Calculations on Ta₃TiCu₆Ga₂ (space group Cm) with vdW-DF-C09 (remark: doubtful: it includes the strain energy of another functional's geometry) yield an energy of mixing ΔE_mix (reference states: Ti₂Cu₃Ga and Ta₂Cu₃Ga, both in space group Cmmm) of 9.670 meV per atom.